{"formula": "Zr2TiRh3", "sg": "Immm", "case": "(001) surface, 7.3 Å film", "xc": "r²SCAN", "mean nearest-neighbour (NN) spacing [Å]": 2.638, "z_max − z_min of the slab's atomic positions [Å]": 4.863, "min. internuclear distance [Å]": 2.565}
{"formula": "NaCaLuH6", "sg": "P-6", "case": "neutral Na-on-Ca antisite, 54-atom cell, from the pure elements", "xc": "GGA-PBEsol", "formation energy E_f [eV]": 3.6}
{"formula": "Ga5AsNSb3", "sg": "Cm", "xc": "SevenNet-0 (machine-learned potential)", "V/N [Å³ per atom]": 25}
{"formula": "AgNb3O8", "sg": "Cm", "xc": "GGA-PBEsol", "relative permittivity ε_r (electronic contribution, averaged over directions)": 5.564, "zero-frequency electronic refractive index (directional average)": 2.359}
{"formula": "TiCrC", "sg": "R3m", "case": "(11-20) surface, 5.9 Å film", "xc": "r²SCAN", "theoretical VBM–CBM gap [eV]": 0.0}
{"formula": "(010)-oriented HgTl2SnI4 surface", "sg": "C2/m", "case": "film thickness 4.6 Å", "xc": "GGA-PBEsol", "surface energy [J/m^2]": 0.1}
{"formula": "MgMnBi2S4Cl2", "sg": "C2/m", "case": "(010) surface, 5.7 Å film", "xc": "HSE", "remark": "not the ground state", "electron affinity (EA) [eV]": 4.2}
{"formula": "wurtzite-stannite Cu2ZnGeS4", "sg": "Pmn2_1", "case": "Co at the Cu position (Co_{Cu}), 25% Co doping", "xc": "AM05", "theoretical energy gap between occupied and unoccupied states [eV]": 0.019}
{"formula": "LiAgSO4", "sg": "I-4", "xc": "HSE", "theoretical minimum direct band gap [eV]": 5.316}
{"formula": "(100)-oriented Hf2B3 surface", "sg": "Cmcm", "case": "film thickness 3.4 Å", "xc": "r²SCAN", "mean nearest-neighbour (NN) spacing [Å]": 2.002, "z_max − z_min of the slab's atomic positions [Å]": 3.029, "min. internuclear distance [Å]": 1.811}
{"formula": "Rb4Ag2PAs", "sg": "Amm2", "xc": "GGA-PBEsol", "electron band mass [m_0]": 0.42}
{"formula": "Ca2Nb3O8", "sg": "C2/m", "case": "neutral Nb vacancy defect (Vac_{Nb}) (site 2 of 2), 26-site supercell, all Δμ = 0 relative to the elemental phases", "xc": "r2SCAN+rVV10", "remark": "doubtful: a missing or small moment may come from starting with too little spin, or none", "formation energy E_f [eV]": 0.4}
{"formula": "(11-20)-oriented VS surface", "sg": "P-6m2", "case": "film thickness 10.9 Å", "xc": "GGA-PBEsol", "surface energy [J/m^2]": 1.6}
{"formula": "(001)-oriented Pb8Te surface", "sg": "I4/mmm", "case": "film thickness 5.0 Å", "xc": "r2SCAN+SOC", "remark": "doubtful: it includes the strain energy of another functional's geometry", "surface energy [J/m^2]": 0.2}
{"formula": "Ba3SiS2O3", "sg": "R3m", "xc": "DD-r2SCANH", "strong-absorption onset (α = 10 μm⁻¹) [eV]": 5.420, "R(589 nm) [%]": 9.541, "refractive index at 589 nm": 1.894, "extinction coefficient κ (λ = 589 nm)": 0.000, "refractive index at 193 nm": 2.394, "extinction coefficient κ (λ = 193 nm)": 0.419}
{"formula": "(110)-oriented Au3Sn2Bi2 surface", "sg": "C2/m", "case": "film thickness 4.0 Å", "xc": "r2SCAN+SOC", "theoretical VBM–CBM gap [eV]": 0.0}
{"formula": "Ti4NbGa3", "sg": "I4/mcm", "case": "(101) surface, 11.2 Å film", "xc": "GGA-PBEsol", "mean nearest-neighbour (NN) spacing [Å]": 2.611, "z_max − z_min of the slab's atomic positions [Å]": 9.907, "min. internuclear distance [Å]": 2.483}
{"formula": "(010)-oriented BiInSe3 surface", "sg": "Pnma", "case": "film thickness 8.2 Å", "xc": "GGA-PBEsol", "electron affinity (EA) [eV]": 4.4}
{"formula": "Ga4N2PSb", "sg": "Pmm2", "case": "neutral Ga antisite on the Sb site (Ga_{Sb}), 32-site supercell, all Δμ = 0 relative to the elemental phases", "xc": "PET-OMat-S (machine-learned potential)", "formation energy E_f [eV]": -1.2}
{"formula": "SeS2", "sg": "P1", "case": "Sb at the Se position (Sb_{Se}) (site 1 of 2), on 1 of 12 sublattice sites", "xc": "rVV10", "net spin magnetic moment per cell [Bohr magnetons]": 1, "maximum local spin moment [Bohr magnetons]": 0.269}
{"formula": "Zr4GaAl", "sg": "P4/mcc", "case": "Zn at the Ga position (Zn_{Ga}), on 1 of 4 sublattice sites", "xc": "HSE", "near-Fermi-level density of states (DOS, window half-width ≈ 0.4 eV) [states/eV per atom]": 0.880}
{"formula": "Co2Ni2Cu", "sg": "P-3m1", "xc": "PBEsol+DMFT", "max. long-lived d moment (PM state) [Bohr magnetons]": 0.764, "largest instantaneous d-shell magnetic moment [Bohr magnetons]": 1.603, "mass enhancement factor": 2.092}
{"formula": "LiNbO3-type MgTiO3", "sg": "R3c", "xc": "vdW-DF3-opt1", "electron band mass [m_0]": 1.85}
{"formula": "Nb2GaC MAX phase", "case": "Li at the Ga position (Li_{Ga}), on 1 of 8 sublattice sites", "xc": "rMS-RPBEl", "near-Fermi-level density of states (DOS, window half-width ≈ 0.4 eV) [states/eV per atom]": 0.403}